- O interstitial in low-density amorphous InGaZnO₄ (5.24 g/cm³), at a site where it rests at charge 0 as a peroxide ion, with O bonded to Ga at 1.87 Å, Zn at 2.11 Å, and O bonded to Ga at 1.91 Å, In at 2.54 Å: HISS (remark: a learned potential made the glass; not checked against measurements, and a related check on crystals missed; a single hole may be bound too weakly; one site in one model; a lower form of another sort isn't counted) (0/−) acceptor level below the conduction band 1.15 eV, (−/2−) double acceptor level below the conduction band 2.16 eV, (0/−) acceptor level above the valence band 2.07 eV, (−/2−) double acceptor level above the valence band 1.06 eV